According to an independent-particle absorption spectrum (r²SCAN, shifted to G0W0's gap), LiCa$_3$Mg$_5$P$_5$S (P3m1) has a calculated offset of the absorption edge above E$_g$ of 0.91 eV, a birefringence value (Δn) at λ = 589 nm of 0.036 and an index of refraction n for 589 nm light of 2.57.